Formula	Symmetry	Case	Theory	Remark	Result
ordered BaHg₀.₅Zn₀.₅O₂	P4/mmm	-	optB88-vdW	doubtful: it includes the strain energy of another functional's geometry	E_form -2.2 eV atom⁻¹
AlMoTi	P3m1	-	PET-OMat-S (machine-learned potential)	without LO-TO splitting	ω_max(Γ) 309 cm^-1
Ni₂Co₂RuSi₁₀	I4mm	under biaxial strain of -0.75% in the (001) plane	DFT (PBEsol)	-	lattice constant a 3.756 angstrom; c 27.70 angstrom; theoretical density 5.245 g/cm^3; mean nearest-neighbor separation 2.305 angstrom; shortest Ni–neighbor distance in the first coordination shell 2.294 angstrom; maximum first-shell Ni–neighbour separation r_max 2.350 angstrom
ferroelectric orthorhombic zirconium oxide	-	+3% strain along [010], no Poisson relaxation	rigid-ion Morse (force field)	-	strain energy 15.68 meV per atom; σ (uniaxial, tension positive) 14.44 GPa
ordered InGa₀.₅Al₀.₅O₃	Cm	under biaxial strain of -1.2% in the (100) plane	mBJ	-	conduction-band effective mass 0.36 m_e
strontium magnesium tungstate	P4/mbm	-	MACE-MPA-0 (machine-learned potential)	-	V/N 13 A^3/atom
cubic BaSnO3	Pm-3m	-	DFT (PBE)	doubtful: it includes the strain energy of another functional's geometry	E_form -2.2 eV atom⁻¹
Cd5ZnS2Se4	P3m1	-	DFT (PBE)	doubtful: it includes the strain energy of another functional's geometry	E_form -0.6 eV atom⁻¹